CaBi3Ge3Sb5O24 (P3), temperature: 300
functional: DFT-HSE06
phonon thermal conductivity along c at 300 K from Boltzmann transport calculations with the HSE06 hybrid functional: 2.15 W/m·K

NaNbO2 (P-6m2), temperature: 300
functional: DFT-HSE06
phonon thermal conductivity along c at 300 K from Boltzmann transport calculations with the HSE06 hybrid functional: 9.85 W/m·K

GaIrTeO6 (P42nm), temperature: 300
functional: DFT-HSE06
phonon thermal conductivity along c at 300 K from Boltzmann transport calculations with the HSE06 hybrid functional: 34.89 W/m·K

CsGaOCl2 (Pbcm), temperature: 300
functional: DFT-HSE06
phonon thermal conductivity along c at 300 K from Boltzmann transport calculations with the HSE06 hybrid functional: 1.19 W/m·K

Cu2Pt4SiB2S10 (P2221), temperature: 300
functional: DFT-HSE06
phonon thermal conductivity along c at 300 K from Boltzmann transport calculations with the HSE06 hybrid functional: 17.49 W/m·K

Be5H2Se4 (I-4), temperature: 300, grain: 20
functional: DFT-HSE06
phonon thermal conductivity along c at 300 K from Boltzmann transport calculations with the HSE06 hybrid functional: 29.80 W/m·K

Be5Si2N6 (C222), temperature: 300
functional: DFT-HSE06
phonon thermal conductivity along c at 300 K from Boltzmann transport calculations with the HSE06 hybrid functional: 105.19 W/m·K

Cs2RbGaOS2 (P21/c), temperature: 300
functional: DFT-HSE06
phonon thermal conductivity along c at 300 K from Boltzmann transport calculations with the HSE06 hybrid functional: 0.37 W/m·K